DFT results

Task: estimate the HSE06 + Boltzmann transport with a constant relaxation time result for D024 HfPd3 [P63/mmc] (r2SCAN structure) (remark: the same calculation in r2SCAN missed its lab check on Hall coefficients for a constant mean free path; a component's sign depends on the scattering that is assumed).
Answer: ordinary R<sub>H</sub> at 295 K (H ∥ a, low-field limit, negative if electron-like) 5.86 ×10⁻¹⁰ m³/C, R<sub>H</sub> (ordinary, B → 0, B ∥ c, T = 295 K, negative if electron-like) 26.6 ×10⁻¹⁰ m³/C and directional mean of the ordinary Hall coefficient for ω<sub>cτ</sub> ≪ 1 at 295 K (R<sub>H</sub> < 0 for electrons) 12.8 ×10⁻¹⁰ m³/C

Task: estimate the RPBE result for fcc Cu Σ9 (221)[1-10] symmetrical tilt grain boundary with Pd impurity (one solute per 0.77 nm² of boundary area) (remark: only its sign in r2SCAN was checked against measurements).
Answer: solute-induced change in the work of separation per solute atom in the Rice-Wang model, lowest-energy site on either fracture surface (negative = embrittling) -0.02 eV